DFT results

DFT-r2SCAN run on Ba2N in R-3m, (11-20) surface, 7.9 Å thin film (remark: doubtful: it includes the strain energy of another functional's geometry) finished: surface energy σ = 0.2 J m⁻²
SevenNet-l3i5 (machine-learned potential) run on cuprite-type Ag2O, (111) surface, 10.9 Å thin film finished: surface energy σ = 0.4 J m⁻²
MACE-MPA-0+D3(BJ) (machine-learned potential) run on orthorhombic InS in Pnnm, (001) surface, 3.9 Å thin film finished: surface energy σ = 0.3 J m⁻²
DFT-PBEsol run on AlBN2 in P3m1, (11-20) surface, 4.3 Å thin film finished: surface energy σ = 1.6 J m⁻²